Simulation summary

Task: estimate the r2SCAN on r2SCAN+rVV10 geometries result for intact adsorbed CoCp(CO)2 on RuAl(110) (clean surface) (surface coverage 1.00 nm⁻²).
Answer: work function (WF) of the surface with the adsorbed species 4.23 eV